- Ru [#194], random distribution of Ga on the Ru sublattice, concentration of 3.1 per 100 host sites, no thermal vibrations, isotropic average: PBEsol + Kubo-Greenwood electrical resistivity in the T → 0 limit 20.7 μΩ cm, ρ$_{res}$/c (c = defect concentration) 6.6 μΩ cm per % of sites
- Cu [#225], random distribution of Rh on the Cu sublattice, concentration of 12.0 per 100 host sites, no thermal vibrations, isotropic average: LDA + Kubo-Greenwood on PBEsol geometries electrical resistivity in the T → 0 limit 42.7 μΩ cm, ρ$_{res}$/c (c = defect concentration) 3.6 μΩ cm per % of sites
- RhSi [#62], random distribution of N on the Rh sublattice, concentration 12% on the rhodium sublattice, 6.0 per 100 sites overall, frozen ions, orientationally averaged: PBEsol + Kubo-Greenwood (remark: the true value may be far higher, owing to localization; the host has few or slow carriers, so it may be off severalfold; many defects may have changed form on relaxing) electrical resistivity in the T → 0 limit 291 μΩ cm, ρ$_{res}$/c (c = defect concentration) 48 μΩ cm per % of sites
- amorphous W54Si36C10, melt-quenched, atoms at rest: r2SCAN + Kubo-Greenwood on PBEsol geometries (remark: this method missed its lab check on glasses; a learned potential made the glass) residual (temperature-independent) part of the resistivity 206 μΩ cm
- YSi [Cmcm], randomly placed Si atoms on Y sites, 6.2 per 100 lattice sites, or 12% of the Y sites, atoms at rest, averaged over directions: LDA + Kubo-Greenwood on PBEsol geometries (remark: many defects may have changed form on relaxing) electrical resistivity in the T → 0 limit 142 μΩ cm, ρ$_{res}$/c (c = defect concentration) 23 μΩ cm per % of sites
- Al$_{3}$Y [#194], vacancies created by randomly removing Y atoms, concentration 25% on the yttrium sublattice, 6.2 per 100 sites overall, frozen ions, orientationally averaged: PBEsol + Kubo-Greenwood (remark: a cell changed shape, which a film might not allow) electrical resistivity in the T → 0 limit 77.0 μΩ cm, ρ$_{res}$/c (c = defect concentration) 12 μΩ cm per % of sites
- W [#229], random distribution of Sn on the W sublattice, concentration of 6.0 per 100 host sites, no thermal vibrations, isotropic average: PBEsol + Kubo-Greenwood (remark: spin-orbit coupling, which is left out, would probably raise it) electrical resistivity in the T → 0 limit 73.0 μΩ cm, ρ$_{res}$/c (c = defect concentration) 12 μΩ cm per % of sites
- RuSi [#221], random distribution of F on the Ru sublattice, concentration 12% on the ruthenium sublattice, 6.1 per 100 sites overall, frozen ions, orientationally averaged: LDA + Kubo-Greenwood on PBEsol geometries (remark: many defects may have changed form on relaxing) electrical resistivity in the T → 0 limit 84.5 μΩ cm, ρ$_{res}$/c (c = defect concentration) 14 μΩ cm per % of sites
- amorphous Ru30Si45O25, melt-quenched, atoms at rest: PBEsol + Kubo-Greenwood (remark: the same calculation in r2SCAN missed its lab check on glasses; the true value may be far higher, owing to localization; glasses richer in Si come out far too low; its elements have begun to separate, so it may depend on the cell's size; a learned potential made the glass) residual (temperature-independent) part of the resistivity 747 μΩ cm
- TiSi$_{2}$ [#70], random distribution of Ir on the Ti sublattice, concentration 36% on the titanium sublattice, 11.9 per 100 sites overall, frozen ions, orientationally averaged: r2SCAN + Kubo-Greenwood on PBEsol geometries (remark: a cell changed shape, which a film might not allow) electrical resistivity in the T → 0 limit 286 μΩ cm, ρ$_{res}$/c (c = defect concentration) 24 μΩ cm per % of sites
- Ru$_{72}$Al$_{18}$N$_{10}$ in the amorphous state, prepared by melt quenching, static atoms: PBEsol + Kubo-Greenwood (remark: the same calculation in r2SCAN missed its lab check on glasses; a learned potential made the glass) residual (temperature-independent) part of the resistivity 132 μΩ cm
- CoSi$_{2}$ [#225], random distribution of Cu on the Co sublattice, concentration 36% on the cobalt sublattice, 12.1 per 100 sites overall, frozen ions, orientationally averaged: PBEsol + Kubo-Greenwood (remark: the extrapolation to zero broadening is over 20% unsure) electrical resistivity in the T → 0 limit 23.8 μΩ cm, ρ$_{res}$/c (c = defect concentration) 2.0 μΩ cm per % of sites